SnPtS2Se2 (Pm, #6), ultrathin sheet, 1L nanosheet; vdW-DF-cx (remark: doubtful: it includes the strain energy of another functional's geometry); heat of formation -0.4 eV atom⁻¹